Simulation summary

* unsupported (1̄11) nanosheet comprising 8 cationic layers of m-Hf₀.₅Zr₀.₅O₂ (P21/c), Hf and Zr on alternate atomic planes, top and bottom surfaces each with 4 × (2 F in place of one O) per 44 Å² cell: r2SCAN+rVV10 (remark: not checked against measurements) cation layer 1 effective coordination number (layers numbered from the surface, mean of top and bottom) 6.65, cation layer 2 effective coordination number (layers numbered from the surface, mean of top and bottom) 6.8, cation layer 3 effective coordination number (layers numbered from the surface, mean of top and bottom) 6.7, cation layer 4 effective coordination number (layers numbered from the surface, mean of top and bottom) 6.7